[B2GP-PLYP-D3(BJ)//ωB97X-D3(BJ)] gas-phase ion-pair formation e⁻ + W(CO)4(NCMe) → W(CO)4⁻ + MeCN⁺ + e⁻, NCMe: acetonitrile (remark: not checked against measurements): thermochemical threshold at 0 K = 11.80 eV
[r2SCAN+rVV10] a free-standing (001) film of 6 cation layers cut from polar orthorhombic (Pca21) ZrO2, polar axis c, with 1 HF taken up on each face per 27 Å² cell, faces named by its polarization as cut (remark: not checked against measurements; the film left that phase as it relaxed, and what it became depends on the search): vertical distance from cation layer 1 to cation layer 2, counted from the surface with positive bound charge = 2.646 Å, vertical distance from cation layer 2 to cation layer 3, counted from the surface with positive bound charge = 2.649 Å, vertical distance from cation layer 3 to cation layer 4, counted from the surface with positive bound charge = 2.648 Å, vertical distance from cation layer 4 to cation layer 5, counted from the surface with positive bound charge = 2.647 Å, vertical distance from cation layer 5 to cation layer 6, counted from the surface with positive bound charge = 2.651 Å
[rev-vdW-DF2] CH3I adsorbed on Al/Sc-terminated Al3Sc(111): change in zero-point vibrational energy (ZPVE) upon adsorption = 0.01 eV, net atoms-in-molecules (AIM) charge of the adsorbate = -0.10 e, adsorption-induced work function change at a coverage of one adsorbate per 1.16 nm² = -0.46 eV, top harmonic vibrational frequency of the adsorbed species = 3103 cm^-1
[LDA] AbA BcB-stacked Janus bilayer MoSSe (S-Mo-Se/Se-Mo-S), stacking notation starts at the bottom, capitals mark anions (remark: not checked against measurements): spacing of the atomic planes bounding the van der Waals gap = 3.105 Å, potential step (top vacuum minus bottom vacuum) = -50.4 mV, interlayer shear frequency ω_S in the rigid-layer model = 20.9 cm^-1, LB mode frequency (rigid-layer approximation) = 31.8 cm^-1, splitting between the two highest valence bands at K = 62 meV, V_top − V_bottom (mean electrostatic potential at each layer's atoms) = -46.4 mV
[HISS] F on O's site in amorphous In-Ga oxide (In:Ga = 1:1), at an O site originally bonded to Ga at 1.84 Å, Ga at 1.86 Å, In at 2.08 Å (remark: a learned potential made the glass; not checked against measurements; one site in one model): incorporation energy of ½F2 into the O vacancy (initial charge 0, final charge +1, Fermi energy at the CBM, negative if exothermic) = -4.62 eV, incorporation energy of ½F2 into the O vacancy (initial charge +2, final charge +1, Fermi energy at the CBM, negative if exothermic) = -4.30 eV
[r2SCAN with HSE06 band edges] silicon, Cr interstitial (Cr_i) (remark: a lower state may be missing): ZPL for capture of a valence-band hole (initial charge state 0) = 0.93 eV
[RPBE//rev-vdW-DF2] the reaction Ir(CH2CHCH2)2(CH2CHCH)* → Ir(CH2CHCH2)2* + CH2CHCH* on Ir(211) (remark: this method puts whole depositions too far uphill): reaction energy relative to isolated adsorbed species, without coadsorbate interactions = -1.04 eV
[optB88-vdW//rev-vdW-DF2] *WHO2Cl + *H → *WO2Cl + *H2 on W(110) (remark: the same calculation in rev-vdW-DF2 missed its lab check; probably too high; only an estimate, as no saddle converged): barrier height from the separately adsorbed reactants = 1.55 eV
[LDA] TiO2/SnO2 superlattice (rutile phase, (100) stacking), alternating 2 and 2 cation planes, zero stress (remark: not checked against measurements): total energy minus that of 0.5 rutile TiO2 and 0.5 rutile SnO2 combined = 73.6 meV per formula unit
[r2SCAN+rVV10] hydrogenated a-SiCN containing 39 atom % H (Si36N22C28H54 supercell), reaction Si-CH3 + CH3OH → Si-OCH3 + CH4 of one molecule with one Si-CH3 bond, pre-reactive complex, single site picked for low TS energy, d(Si–C) = 1.87 Å, attacked Si coordination 2 N + 2 C, leaving C coordination 3 H + 1 Si, angles to the bond at C = 109°, 110°, 114° (remark: the glass is a bond-switching model): q_Bader(attacked Si) = 2.91 e, q_Bader(leaving C) = -0.73 e, Bader effective charge of the O atom originating from the molecule = -1.22 e, Bader charge on the transferred H atom = 0.62 e
[B2GP-PLYP-D3(BJ)//ωB97X-D3(BJ)] gas-phase DEA reaction RuI(CO) + e⁻ → Ru(CO)⁻ + I (remark: not checked against measurements; includes a large, rough spin-orbit shift; a ground state's spin is unsure; spin-contaminated): thermochemical threshold at 0 K = 1.32 eV
[rev-vdW-DF2] adsorbed SiHOC(CH3)(CHC(CH3)(O)) on Mo(111) (remark: this method missed its lab check): formation energy with CH4(g), H2O(g), SiH4(g) and H2(g) as reference species = 0.79 eV